Simulation summary

| Crystal | Space group | System | Theory | Remark | Result |
|---|---|---|---|---|---|
| LiPd$_2$Sc | Fm$\bar{3}$m | lattice parameters set to ScPd$_2$Pb values | r²SCAN | - | density of electronic states g(E) within roughly 0.2 eV on either side of the Fermi level 0.477 states/eV per atom; Fermi-surface average of v$_F$ 5.778 10⁵ m/s |
| AsSSc$_3$Se | Imm2 | (001)-plane biaxial strain: -1.5% | r²SCAN | - | density of electronic states g(E) within roughly 0.2 eV on either side of the Fermi level 0.436 states/eV per atom; total energy per atom referenced to zero strain 5.281 meV/atom; average in-plane stress (tensile positive) -2.988 GPa |
| copper indium oxide (CuInO$_2$) | C2 | - | r²SCAN | - | density of electronic states g(E) within roughly 0.2 eV on either side of the Fermi level 0.363 states/eV per atom |
| LiS8 | Cm | - | r2SCAN+rVV10 | - | density of electronic states g(E) within roughly 0.2 eV on either side of the Fermi level 0.195 states/eV per atom |
| ordered PtS0.5Se0.5Te | R3m, No. 160 | - | r²SCAN | - | density of electronic states g(E) within roughly 0.2 eV on either side of the Fermi level 0.417 states/eV per atom |
| Sr2Cu3O5 | Immm | - | r2SCAN-L | - | density of electronic states g(E) within roughly 0.2 eV on either side of the Fermi level 0.442 states/eV per atom |
| WC-type ruthenium monoboride | - | +1.6% strain along the [11$\bar{2}$0] axis, no transverse cell relaxation | AM05 | - | density of electronic states g(E) within roughly 0.2 eV on either side of the Fermi level 0.301 states/eV per atom; Fermi-surface average of v$_F$ 6.227 10⁵ m/s |
| CaGaIrO$_6$Sr | Cm | -2% [001] uniaxial strain | PBEsol | doubtful: two programs disagree under PBEsol | density of electronic states g(E) within roughly 0.2 eV on either side of the Fermi level 0.525 states/eV per atom; spin polarization around the Fermi energy -32.96 % |
| N$_2$Sc$_3$Sn$_2$Ti | P3m1 | - | r²SCAN | - | density of electronic states g(E) within roughly 0.2 eV on either side of the Fermi level 0.384 states/eV per atom |
| Zr2IrNi3 | R-3m | - | PBEsol | - | density of electronic states g(E) within roughly 0.2 eV on either side of the Fermi level 0.879 states/eV per atom |
| Ca$_3$HgO | Pm$\bar{3}$m | - | LDA | - | density of electronic states g(E) within roughly 0.2 eV on either side of the Fermi level 0.663 states/eV per atom; single-crystal elastic constant C44 44.92 GPa |
| C$_2$NbZr | P$\bar{6}$m2 | at a pressure of 5 GPa | mBEEF | - | density of electronic states g(E) within roughly 0.2 eV on either side of the Fermi level 0.475 states/eV per atom; Fermi-surface average of v$_F$ 4.745 10⁵ m/s |